Simulation summary

compound, symmetry, system, functional, result
Al₄SbAsBi₂, P-4m2, 1/1 superlattice, DFT (PBEsol), elastic constant C33 76.06 GPa; elastic constant C44 34.18 GPa; VRH Poisson's ratio 0.276; polycrystalline longitudinal elastic wave velocity vl 4.117 km/s; polycrystalline shear wave velocity 2.291 km/s; elastic Debye temperature θD 247.8 K
YAlN2, P3m1, -, DFT (PBEsol), elastic constant C33 203.3 GPa; elastic constant C44 35.18 GPa; highest Γ-point phonon frequency of the simulation cell 702.8 cm⁻¹
Al₂PAs, R3m, -, WC, elastic constant C33 150.8 GPa; elastic constant C44 37.26 GPa; VRH Poisson's ratio 0.269; Vickers hardness HV from an empirical formula 6.382 GPa; polycrystalline longitudinal elastic wave velocity vl 6.653 km/s; polycrystalline shear wave velocity 3.742 km/s
MgCdO2, P-4m2, -, DFT (PBEsol), elastic constant C33 134.5 GPa; elastic constant C44 44.82 GPa; highest Γ-point phonon frequency of the simulation cell 509.8 cm⁻¹; VRH Poisson's ratio 0.383; polycrystalline longitudinal elastic wave velocity vl 5.472 km/s; polycrystalline shear wave velocity 2.386 km/s
3R-MoSSe, -, -, PBE+D3(BJ), elastic constant C33 59.21 GPa; elastic constant C44 22.45 GPa; VRH Poisson's ratio 0.211
InSc₂AlO₆, R3, -, DFT-LDA, elastic constant C33 277.5 GPa; elastic constant C44 85.95 GPa; highest Γ-point phonon frequency of the simulation cell 662.6 cm⁻¹; VRH Poisson's ratio 0.316; polycrystalline longitudinal elastic wave velocity vl 7.936 km/s; polycrystalline shear wave velocity 4.113 km/s
Al₂B₂N₂AsP, P3m1, 1/1 superlattice, DFT (PBE), elastic constant C33 354.2 GPa; elastic constant C44 74.77 GPa
SiGeC₆, P-4m2, 1/1 superlattice, PBEsol+D3, elastic constant C33 663.5 GPa; elastic constant C44 285.4 GPa; VRH Poisson's ratio 0.162; Vickers hardness HV from an empirical formula 37.42 GPa; polycrystalline longitudinal elastic wave velocity vl 11.85 km/s; polycrystalline shear wave velocity 7.531 km/s
MoTeSe, R3m, -, optB88-vdW, elastic constant C33 44.58 GPa; elastic constant C44 12.97 GPa; highest Γ-point phonon frequency of the simulation cell 301.7 cm⁻¹; VRH Poisson's ratio 0.248
Rb₄KNaAu₂O₂, P4/mmm, 1/1 superlattice, DFT (PBEsol), elastic constant C33 47.65 GPa; elastic constant C44 9.51 GPa; VRH Poisson's ratio 0.256; polycrystalline longitudinal elastic wave velocity vl 2.759 km/s; polycrystalline shear wave velocity 1.580 km/s; elastic Debye temperature θD 168.9 K